At the evGW0@r²SCAN level, Ga$_{2}$Al$_{2}$P$_{3}$Sb (Pm, No. 6) shows a computed width of the largest electronic gap close to E$_{F}$ of 1.106 eV and a computed HOMO-LUMO energy gap ΔE$_{HL}$ of 1.106 eV.
According to HISS, Co incorporated on the Cu sublattice in CuMoO$_{4}$-III (P$\bar{1}$, No. 2) (1 in 4) (remark: not the ground state; doubtful) has a computed width of the largest electronic gap close to E$_{F}$ of 3.076 eV.
At the GFN1-xTB (tight binding) level, a neutral Si antisite on the Ge site (next to 4 Si) in GeSi$_{2}$ (P2$_{1}$/m, No. 11) (48-atom cell) shows a computed width of the largest electronic gap close to E$_{F}$ of 0.292 eV and a computed HOMO-LUMO energy gap ΔE$_{HL}$ of 0.292 eV.
Experiment gives undoped InGaZnO4 (phase not stated) a band gap of 3.4 eV. According to DFT-PBEsol, W incorporated on the In sublattice in InGaZnO$_{4}$ (R3m, No. 160) (1 in 4) (remark: doubtful: the moment doesn't fit the electron count, so bands are partly filled on this k-mesh) has a computed width of the largest electronic gap close to E$_{F}$ of 1.211 eV and a computed HOMO-LUMO energy gap ΔE$_{HL}$ of 0.000 eV.
According to DD-PBE0, K$_{2}$HfH$_{6}$ (P$\bar{6}$2m, No. 189) has a computed width of the largest electronic gap close to E$_{F}$ of 5.859 eV and a computed HOMO-LUMO energy gap ΔE$_{HL}$ of 5.859 eV.
When SbSI (phase not stated) is measured, the optical gap is 1.79 eV (indirect forbidden gap, powdered single crystals, diffuse reflectance). According to DD-PBE0, SbSI (C2/m, No. 12) has a computed width of the largest electronic gap close to E$_{F}$ of 1.948 eV and a computed HOMO-LUMO energy gap ΔE$_{HL}$ of 1.948 eV.
At the DFT-PBEsol level, Sb incorporated on the Zn sublattice in ZnWO$_{4}$ (P2/c, No. 13) (1 in 4) shows a computed width of the largest electronic gap close to E$_{F}$ of 1.381 eV and a computed HOMO-LUMO energy gap ΔE$_{HL}$ of 0.000 eV.
Measurements on Li2O (Fm-3m) find a band gap of 8.0 eV (single crystal). According to LDA+U, antifluorite Li$_{2}$O has a computed width of the largest electronic gap close to E$_{F}$ of 4.934 eV and a computed HOMO-LUMO energy gap ΔE$_{HL}$ of 4.934 eV.